First-principles data

Formula  Symmetry  Case  Functional  Remark  Result
D022 VAl3  I4/mmm  +1.2% biaxial strain in the (001) plane  PET-MAD-S 1.6 (machine-learned potential)  -  energy relative to the unstrained cell 4.271 meV/atom; mean in-plane stress, positive in tension 3.908 GPa
ScTaO4  P21  +1.5% equibiaxial strain in (100)  SevenNet-0 (machine-learned potential)  -  energy relative to the unstrained cell 5.536 meV/atom; mean in-plane stress, positive in tension 5.173 GPa
Ta2O5  Pmmn  +1.5% equibiaxial strain in (100)  DFT (PBEsol)  -  energy relative to the unstrained cell 6.865 meV/atom; mean in-plane stress, positive in tension 5.310 GPa
WGeSiO6  P2  -0.8% equibiaxial strain in (010)  rev-vdW-DF2  -  energy relative to the unstrained cell 0.723 meV/atom; mean in-plane stress, positive in tension -0.724 GPa
fluorite-type Al2Cu  Fm-3m  +3% equibiaxial strain in (001)  EAM (force field)  -  energy relative to the unstrained cell 27.72 meV/atom; mean in-plane stress, positive in tension 8.987 GPa
SrCaCo2O5  Pmmm  -0.8% equibiaxial strain in (001)  MACE-MPA-0 (machine-learned potential)  -  energy relative to the unstrained cell 1.208 meV/atom; mean in-plane stress, positive in tension -1.960 GPa
Ag4PdNiSn2  P-4m2  +1.5% shear strain between [001] and [110]  SCAN  doubtful: it includes the strain energy of another functional's geometry  energy relative to the unstrained cell 0.624 meV/atom
Sn2GeSiO8  P2/m  +3% equibiaxial strain in (001)  rigid-ion Morse (force field)  -  energy relative to the unstrained cell 21.98 meV/atom; mean in-plane stress, positive in tension 10.93 GPa
RbVMnO6  Imma  +0.75% equibiaxial strain in (100)  SevenNet-0 (machine-learned potential)  -  energy relative to the unstrained cell 0.674 meV/atom; mean in-plane stress, positive in tension 1.029 GPa
InTaS2Se2  Pm  +0.5% equibiaxial strain in (100)  DFT-LDA  -  energy relative to the unstrained cell 0.233 meV/atom; mean in-plane stress, positive in tension 0.390 GPa
PtNi3GeSi3  Pm  +1.2% equibiaxial strain in (010)  PET-OMat-S (machine-learned potential)  -  energy relative to the unstrained cell 1.163 meV/atom; mean in-plane stress, positive in tension 1.247 GPa
η-AuSn4  Ccce  -0.5% equibiaxial strain in (001)  MACE-MPA-0 (machine-learned potential)  -  energy relative to the unstrained cell 0.277 meV/atom; mean in-plane stress, positive in tension -0.345 GPa
Ga2Al4As3Sb3  Cm  under +2.25% shear between [100] and [010]  BLYP  -  energy relative to the unstrained cell 1.722 meV/atom; shear stress 0.875 GPa
Ge7Si  P3m1  uniaxial strain ∥ [11-20]: -2.25%, transverse dimensions constant  r2SCAN meta-GGA  -  energy relative to the unstrained cell 5.815 meV/atom; uniaxial stress, positive in tension -3.816 GPa
NiCu  I41/amd  +2.25% equibiaxial strain in (001)  r2SCAN meta-GGA  doubtful: it includes the strain energy of another functional's geometry  energy relative to the unstrained cell 9.737 meV/atom
LiNaO  P4/nmm  -2.4% biaxial strain in (001), no Poisson relaxation  PBE+D3(BJ)  -  energy relative to the unstrained cell 6.145 meV/atom; mean in-plane stress, positive in tension -4.408 GPa